Calculated properties

| Crystal | Symmetry | Functional | Remark | Mixing enthalpy with respect to Fm3̄m CaO and Fm3̄m MgO [meV per atom] |
|---|---|---|---|---|
| cubic CaMg₃O₄ | Pm3̄m | PBE | doubtful | 131.0 |